Computed values

Q: What does HSE06 give for PrCoIrO6 (P312) (remark: 4f levels left out)?
A: The calculated energy band gap is 1.8 eV.

Q: What does r²SCAN+rVV10 give for K3CrPu2Se6 (C2/m)?
A: The magnetic moment at the Cr site is 3.12 μ_B and the magnetic moment at the Pu site is 4.81 μ_B.

Task: estimate the r²SCAN result for Zr2Ru5B4 (Pbam).
Answer: V/N 12 Å3/atom

Q: What does r²SCAN + spin-orbit coupling give for HgGaCl3 (P21)?
A: The spin splitting of the valence band is 9 meV, the spin splitting ΔCB is 0.00 meV and the linear spin-splitting coefficient of the conduction band is 0.07 eV Å.

Task: estimate the r²SCAN result for CuInV4S8 (I-4m2).
Answer: distance to the convex hull 0.0 meV atom⁻¹, energy of cohesion 4.55 eV/atom and calculated density 4.12 g/cm^3

Task: estimate the r²SCAN result for YRh2B (Cmcm).
Answer: partial DOS of Y 4d states at EF per eV and Y atom 0.27, partial DOS of Rh 4d states at EF per eV and Rh atom 0.23 and partial DOS of B 2p states at EF per eV and B atom 0.19

Q: What does r²SCAN+rVV10 give for La4Sb2O (I4/mmm)?
A: The real permittivity ε′ at 633 nm is 3.5 and the imaginary part of the dielectric function at 633 nm is 8.9.

Task: estimate the r²SCAN+U result for Ba4CaCu2Fe4F28 (C2).
Answer: shear modulus of elasticity 18.3 GPa, Young's modulus E 48.2 GPa, Poisson's ratio 0.32, calculated density 4.49 g/cm^3, incompressibility K 43.6 GPa and universal anisotropy 0.96